{"formula": "BaSr₁₄Mg", "sg": "No. 38", "xc": "DFT (r2SCAN)", "remark": "metallic, and in good metals electrons carry most of the heat", "B/G": 2.14, "longitudinal sound velocity [km s⁻¹]": 2.70, "transverse acoustic velocity [km s⁻¹]": 1.45, "average sound velocity [km s⁻¹]": 1.62, "Debye temperature θD [K]": 127, "amorphous limit of the lattice thermal conductivity [W/m·K]": 0.22}
{"formula": "SrCaPtAu", "sg": "No. 38", "xc": "DFT (r2SCAN)", "4d-projected local density of states at the Fermi level per eV per strontium atom": 0.38, "3d-projected local density of states at the Fermi level per eV per calcium atom": 0.25, "5d-projected local density of states at the Fermi level per eV per platinum atom": 0.12, "5d-projected local density of states at the Fermi level per eV per gold atom": 0.030}
{"formula": "Ti₄SnC₃", "sg": "No. 194", "xc": "DFT (r2SCAN)", "occupied C 2p band centre relative to EF [eV]": -3.48}
{"formula": "C₁₇H₂₀N₂", "sg": "No. 4", "xc": "r2SCAN+rVV10", "electron occupation of the 2p subshell per carbon atom": 2.9, "centroid of the occupied C 2p PDOS (E_VBM = 0) [eV]": -5.38, "electron occupation of the 1s subshell per hydrogen atom": 0.7, "centroid of the occupied H 1s PDOS (E_VBM = 0) [eV]": -6.05, "electron occupation of the 2p subshell per nitrogen atom": 3.3, "centroid of the occupied N 2p PDOS (E_VBM = 0) [eV]": -4.25}
{"formula": "ScHfPdPt", "sg": "No. 216", "xc": "DFT (r2SCAN)", "total DOS at the Fermi energy calculated with SOC [per eV per atom]": 0.73}
{"formula": "La₂MgCrO₆", "sg": "No. 2", "xc": "r2SCAN+U", "elastic constant C44 [GPa]": 81.0, "elastic constant C55 [GPa]": 90.5, "elastic constant C66 [GPa]": 98.8, "elastic constant C14 [GPa]": 22.2, "elastic constant C15 [GPa]": -25.7, "elastic constant C16 [GPa]": -2.9}
{"formula": "V₂MnRh₃", "sg": "No. 65", "xc": "DFT (r2SCAN)", "absolute value of the nuclear quadrupole coupling constant of manganese [MHz]": 6.33, "highest nuclear quadrupole resonance frequency of manganese [MHz]": 1.80}
{"formula": "Ag2Au2In", "sg": "C2/m", "xc": "DFT (r2SCAN)", "imaginary part of the dielectric constant due to interband transitions at 0.5 eV": 125, "imaginary part of the dielectric constant due to interband transitions at 0.75 eV": 49, "imaginary part of the dielectric constant due to interband transitions at 1 eV": 27, "imaginary part of the dielectric constant due to interband transitions at 1.25 eV": 13, "imaginary part of the dielectric constant due to interband transitions at 1.5 eV": 9.2, "imaginary part of the dielectric constant due to interband transitions at 2 eV": 10}
{"formula": "C₁₃H₁₄Cl₂CoN₂", "sg": "No. 44", "xc": "r2SCAN+rVV10", "first-order pressure coefficient of the electronic gap [meV/GPa]": -96.8, "theoretical band gap volume deformation potential [eV]": 1.46, "theoretical volume deformation potential of the minimum direct band gap [eV]": 0.88, "fractional change in magnetic moment per fractional change in volume": 0.03, "inverse volume compressibility [GPa]": 15.1}
{"formula": "Er₂Ni₁₂P₇", "sg": "No. 174", "xc": "DFT (r2SCAN)", "density of states at the Fermi energy [per eV per atom]": 0.47}
{"formula": "KAsBrF3", "sg": "P-1", "xc": "r2SCAN shifted to the HSE06 gap", "static refractive index n(0)": 1.72, "electronic contribution to the dielectric constant": 2.95, "RI at 589 nm": 1.76, "optical birefringence (λ → ∞)": 0.182, "double refraction for 589 nm light": 0.212, "Vd": 26}
{"formula": "Ag₄Au₄Te", "sg": "No. 139", "xc": "DFT (r2SCAN)", "ρ × λ (worst axis) [×10⁻¹⁶ Ω m²]": 16.8}
{"formula": "C10H19NO6", "sg": "P1", "xc": "r2SCAN+rVV10", "Bader volume averaged over C sites [Å3]": 6.6, "Bader volume averaged over H sites [Å3]": 5.4, "Bader volume averaged over O sites [Å3]": 14.8, "Bader volume averaged over N sites [Å3]": 10.8}
{"formula": "Na₂Tl₃InI₆", "sg": "No. 12", "xc": "r2SCAN+rVV10", "electron occupation of the 6s subshell per thallium atom": 2.0, "centroid of the occupied Tl 6s PDOS (E_VBM = 0) [eV]": -4.82, "electron occupation of the 6p subshell per thallium atom": 0.9, "electron occupation of the 5s subshell per indium atom": 1.9, "centroid of the occupied In 5s PDOS (E_VBM = 0) [eV]": -2.95, "electron occupation of the 5p subshell per indium atom": 1.0}
{"formula": "C7H5MgNO5", "sg": "P21/c", "xc": "r2SCAN+rVV10", "elastic constant C46 [GPa]": 1.4}
{"formula": "Ba₆Ir₅O₁₆", "sg": "No. 64", "case": "iridium-193 Mössbauer spectra", "xc": "DFT (r2SCAN)", "average isomer shift relative to Ir metal [mm/s]": -0.91}